Within DD-r2SCAN, an antimony–tellurium defect pair (Sb_Si–Te_Si) in c-Si (net spin 0 μB at charge +1 and 1 μB at charge 0) (remark: it has rearranged away from the named sites; depends on the cell's size) is found to have a mass-weighted displacement ΔQ between the charge states (+1/0) of 0.83 amu^½ Å and a largest displacement of an atom between the charge states (+1/0) of 0.06 Å.
Within DD-r2SCAN, Os on Ge's site in rutile GeO2 (P42/mnm) (net spin 3 μB at charge +1 and 2 μB at charge 0) (remark: the spin is unsure) is found to have a mass-weighted displacement ΔQ between the charge states (+1/0) of 0.99 amu^½ Å and a largest displacement of an atom between the charge states (+1/0) of 0.05 Å.
N on Se's site in 2H-WSe2 (P63/mmc) (net spin 1 μB at charge 0 and 0 μB at charge -1) was studied in DD-r2SCAN, where its mass-weighted displacement ΔQ between the charge states (0/-1) equals 0.75 amu^½ Å and its largest displacement of an atom between the charge states (0/-1) equals 0.04 Å.
Technetium on the titanium site (Tc_Ti) in rutile (O2Ti) (net spin 3 μB at charge -2 and 4 μB at charge -3) was studied in HSE06 hybrid DFT (remark: depends on the cell's size), where its mass-weighted displacement ΔQ between the charge states (-2/-3) equals 2.21 amu^½ Å and its largest displacement of an atom between the charge states (-2/-3) equals 0.10 Å.
The fluorine interstitial (F_i) in alpha-quartz O2Si (P3221, no. 154) (net spin 1 μB at charge 0 and 0 μB at charge -1) was studied in HISS, where its mass-weighted displacement ΔQ between the charge states (0/-1) equals 5.31 amu^½ Å and its largest displacement of an atom between the charge states (0/-1) equals 0.41 Å.
O vacancy close to the Ge(001)/HfO2 interface (0.2 Å into the amorphous HfO2 from interface 2, the lower (001) face of Ge against HfO2, at a site bonded to 2 Ge + 1 Hf) was studied in HSE06 hybrid DFT (remark: one site in one model; one charge is only metastable; includes a wider rearrangement of the stack; this method missed its lab check; includes rebonding), where its mass-weighted displacement ΔQ between the charge states (0/-2) equals 31.2 amu^½ Å.
Within r2SCAN meta-GGA, a scandium–vacancy defect pair (Sc_Hf–V_O) in HfO4Zr (Pc, no. 7) (on the O site with 2 Hf + 1 Zr neighbours at a mean 2.11 Å, net spin 0 μB at charge +1 and 1 μB at charge 0) is found to have a mass-weighted displacement ΔQ between the charge states (+1/0) of 2.77 amu^½ Å and a largest displacement of an atom between the charge states (+1/0) of 0.20 Å.
Within DD-r2SCAN, C on O's site in monoclinic ZrO2 (P21/c) (on the O site with 3 Zr neighbours at a mean 2.09 Å, net spin 1 μB at charge +1 and 0 μB at charge 0, in a metastable form at charge 0) (remark: one charge is never the lowest (negative U)) is found to have a mass-weighted displacement ΔQ between the charge states (+1/0) of 1.89 amu^½ Å and a largest displacement of an atom between the charge states (+1/0) of 0.11 Å.
Within HISS, fluorine on the oxygen site (F_O) in corundum (Al2O3) (net spin 0 μB at charge +1 and 1 μB at charge 0) (remark: one charge is never the lowest (negative U)) is found to have a mass-weighted displacement ΔQ between the charge states (+1/0) of 2.72 amu^½ Å and a largest displacement of an atom between the charge states (+1/0) of 0.48 Å.
Within DD-r2SCAN, a missing boron atom (V_B) in cubic BN (net spin 1 μB at charge -2 and 0 μB at charge -3) is found to have a mass-weighted displacement ΔQ between the charge states (-2/-3) of 0.54 amu^½ Å and a largest displacement of an atom between the charge states (-2/-3) of 0.07 Å.
A sulfur–vacancy defect pair (S_O–V_O) in monoclinic HfO2 (P21/c, no. 14) (on the O site with 3 Hf neighbours at a mean 2.08 Å and the O site with 3 Hf neighbours at a mean 2.08 Å, net spin 0 μB at charge +2 and 1 μB at charge +1, in a metastable form at charge +1) was studied in DD-r2SCAN (remark: it has rearranged away from the named sites), where its mass-weighted displacement ΔQ between the charge states (+2/+1) equals 4.20 amu^½ Å and its largest displacement of an atom between the charge states (+2/+1) equals 0.30 Å.
A carbon–hafnium defect pair (C_Si–Hf_Si) in beta-N4Si3 (net spin 1 μB at charge -1 and 0 μB at charge -2) was studied in r2SCAN meta-GGA (remark: it has rearranged away from the named sites), where its mass-weighted displacement ΔQ between the charge states (-1/-2) equals 6.02 amu^½ Å and its largest displacement of an atom between the charge states (-1/-2) equals 1.15 Å.
A phosphorus–vacancy defect pair (P_Ge–V_Si) in zinc blende GeSi (an ordered alloy, net spin 2 μB at charge -1 and 1 μB at charge -2) was studied in HISS (remark: the spin is unsure), where its mass-weighted displacement ΔQ between the charge states (-1/-2) equals 2.68 amu^½ Å and its largest displacement of an atom between the charge states (-1/-2) equals 0.15 Å.
C substituting for Si close to the interface of SiO2 with the polar 4H-SiC surfaces (1.3 Å into the amorphous SiO2 from interface 2, the C face, (000-1), of 4H-SiC against SiO2, at a site bonded to 4 O) was studied in HSE06 hybrid DFT (remark: one site in one model; this method missed its lab check; includes rebonding), where its mass-weighted displacement ΔQ between the charge states (+2/0) equals 5.4 amu^½ Å.
Within HSE06 hybrid DFT, Mo on Zn's site in wurtzite ZnO (P63mc) (net spin 1 μB at charge +3 and 2 μB at charge +2) is found to have a mass-weighted displacement ΔQ between the charge states (+3/+2) of 2.66 amu^½ Å and a largest displacement of an atom between the charge states (+3/+2) of 0.19 Å.
Within HSE06 hybrid DFT, a near-interface H interstitial at coherently strained In0.5Ga0.5P on GaAs(001) (4.2 Å into the GaAs from interface 1, bonded to 1 As + 1 Ga at charge +1, bonded to 1 Ga at charge -1) (remark: one site in one model; this method missed its lab check; includes rebonding) is found to have a mass-weighted displacement ΔQ between the charge states (+1/-1) of 9.7 amu^½ Å.
Nickel on the hafnium site (Ni_Hf) in hafnon (HfO4Si) (net spin 2 μB at charge 0 and 3 μB at charge -1) was studied in DD-r2SCAN, where its mass-weighted displacement ΔQ between the charge states (0/-1) equals 7.08 amu^½ Å and its largest displacement of an atom between the charge states (0/-1) equals 1.00 Å.
V_S near the interface of amorphous Al2O3 deposited on monolayer MoS2 (1.5 Å into the monolayer MoS2 from interface 2, at a site bonded to 3 Mo) was studied in HSE06+D3(BJ) (remark: one site in one model; this method missed its lab check), where its mass-weighted displacement ΔQ between the charge states (+1/0) equals 2.1 amu^½ Å.
Within HISS, Ir on Ga's site in zinc-blende GaAs (F-43m) (net spin 1 μB at charge +1 and 2 μB at charge 0) (remark: the spin is unsure) is found to have a mass-weighted displacement ΔQ between the charge states (+1/0) of 2.51 amu^½ Å and a largest displacement of an atom between the charge states (+1/0) of 0.11 Å.
Within HSE06 hybrid DFT, O interstitial near the SiO2–Si(110) interface (5.7 Å into the amorphous SiO2 from interface 2, bonded to 1 H + 1 O at charge 0, bonded to 1 H + 1 Si at charge -2) (remark: one site in one model; one charge is only metastable; the defect moves or rebonds away from this site; this method missed its lab check; includes rebonding) is found to have a mass-weighted displacement ΔQ between the charge states (0/-1) of 5.2 amu^½ Å.
Within HSE06 hybrid DFT, a germanium vacancy (V_Ge) in the vicinity of the Ge(001)-SiO2 interface (0.8 Å into the Ge from interface 1, at a site bonded to 2 Ge + 2 O) (remark: one site in one model; the defect moves or rebonds away from this site; includes a wider rearrangement of the stack; the carrier is trapped on other atoms nearby; not converged with the cell's size; this method missed its lab check; includes rebonding) is found to have a mass-weighted displacement ΔQ between the charge states (-1/-3) of 26.9 amu^½ Å.
O on C's site in C (Fd-3m) (net spin 1 μB at charge -1 and 0 μB at charge -2) was studied in DD-r2SCAN, where its mass-weighted displacement ΔQ between the charge states (-1/-2) equals 0.58 amu^½ Å and its largest displacement of an atom between the charge states (-1/-2) equals 0.13 Å.
Within HSE06 hybrid DFT, rhodium on the gallium site (Rh_Ga) in zinc blende GaP (F-43m, no. 216) (net spin 1 μB at charge +1 and 0 μB at charge 0) (remark: the spin is unsure) is found to have a mass-weighted displacement ΔQ between the charge states (+1/0) of 4.27 amu^½ Å and a largest displacement of an atom between the charge states (+1/0) of 0.22 Å.
Copper on the yttrium site (Cu_Y) in bixbyite O3Y2 (on the Y site with 6 O neighbours at a mean 2.28 Å, net spin 2 μB at charge 0 and 1 μB at charge -1, in a metastable form at charge 0) was studied in HSE06 hybrid DFT, where its mass-weighted displacement ΔQ between the charge states (0/-1) equals 2.68 amu^½ Å and its largest displacement of an atom between the charge states (0/-1) equals 0.16 Å.